{"formula": "CoSn2", "sg": "#140", "xc": "DFT (r2SCAN)", "D_calc [g cm⁻³]": 9.04, "energy above the lowest-energy combination of other phases [meV/atom]": 112, "cohesive energy [eV atom⁻¹]": 3.64, "total DOS at the Fermi energy [per eV per atom]": 0.29}
{"formula": "TiCu3Au2", "sg": "#123", "xc": "DFT (r2SCAN)", "D_calc [g cm⁻³]": 12.24, "energy above the lowest-energy combination of other phases [meV/atom]": 72, "cohesive energy [eV atom⁻¹]": 4.04, "total DOS at the Fermi energy [per eV per atom]": 0.41}